Computed values

optB86b-vdW gives a neutral Ge vacancy in tetragonal Si2SnGe (P-4m2) (32-atom cell, μi = μi(pure element)) (remark: doubtful: it includes the strain energy of another functional's geometry) a defect formation enthalpy ΔHf of 3.11 eV.

HSE06@PBE predicts that the rhombohedral Al2PAs(11-20) surface (R3m) (4.0 Å thick film) has an electron affinity of 3.43 eV.

PW91 gives the cubic Nb3W(110) surface (Fm-3m) (4.6 Å thick film) (remark: doubtful: it includes the strain energy of another functional's geometry) an E_surf of 2.33 J m⁻².

DFT (PBEsol) predicts that a neutral Sn vacancy (4-fold site) in γ-tritin tetranitride (28-atom simulation cell, Sn-rich chemical potentials) has a defect formation enthalpy ΔHf of 8.06 eV.

DFT (PBEsol) gives a neutral As vacancy in In2NAs (R3m) (52-atom cell) an electronic DOS in a window of about ±0.4 eV centered on the Fermi energy of 0.168 states/eV per atom.

DFT-LDA gives a neutral Be vacancy in alpha-beryllium monoxide (36-atom supercell) a net spin magnetic moment per cell of 2 μ_B and a largest local magnetic moment (spin contribution) of 0.226 μ_B.

DFT (PBE) predicts that the B2 IrAl(110) surface (10.6 Å thick film) has an electronic DOS in a window of about ±0.2 eV centered on the Fermi energy of 0.320 states/eV per atom.

DFT (PBE) gives Si5GeN8 (I-4) (remark: doubtful) an E_form of -0.83 eV per atom.

DFT (PBE) predicts that tetragonal PbSi4Ge5 (I-4m2) has an a-axis length of 4.051 angstrom and a c of 29.10 angstrom.

DFT (PBE) predicts that the orthorhombic TiTaGe2(010) surface (Amm2) (4.5 Å thick film) has an E_vac − EF of 3.55 eV.

DFT (PBE) predicts that tetragonal Hf2Ga (I4/mcm) has an electronic DOS in a window of about ±0.4 eV centered on the Fermi energy of 0.923 states/eV per atom.

DFT (PBEsol) gives the tetragonal Ga2Al3PAs4(100) surface (I-4m2) (4.0 Å thick film) a theoretical minimum vertical band gap of 1.843 eV.

r2SCAN meta-GGA predicts that the cubic rubidium silicofluoride(110) surface (Fm-3m) (6.1 Å thick film) has an avg. NN distance rNN of 1.956 angstrom, a distance between the top and bottom atomic planes of the slab of 5.084 angstrom and a shortest nearest-neighbor distance of 1.681 angstrom.

DFT (PBEsol) gives a neutral W-on-Mo antisite in WMoGeSi3 (Amm2) (36-atom cell) an electronic DOS in a window of about ±0.4 eV centered on the Fermi energy of 0.156 states/eV per atom.

DFT (PBE) gives NaKCl2 (P4/mmm) a bulk modulus B of 20 GPa.

DFT (PBE) predicts that the orthorhombic HfZr2TiN2(010) surface (Amm2) (3.8 Å thick film) has an E_surf of 2.14 J m⁻².